DFT results

With RPA@r2SCAN, we obtain for monoclinic Ga4B2N4AsP [Cm] an energy of mixing from Ga2BN2P and Ga2BN2As in the Imm2 structure of 1.626 meV/atom.